corundum (alumina), Y dopant on an Al site next to a Ge dopant on an Al site, in its lowest form at each charge | HSE06 (remark: not checked against measurements) | relaxation volume at charge -1, Fermi level at the top of the valence band: 24.5 Å3 | relaxation volume ΔV_rel of the -1 charge state, Fermi energy at the conduction band edge: 16.3 Å3 | dE_f/dε_∥ ((001) biaxial strain, tension positive, charge state -1, EF = E_VBM): -909 meV/% | dE_f/dε for uniaxial stress ∥ [100] (ε > 0 in tension, q = -1, EF = E_VBM, min. over orientations): -331 meV/% | upper limit over orientations of the formation energy vs. tensile strain slope, uniaxial stress along [100], charge -1, Fermi energy at the valence band edge: -306 meV/%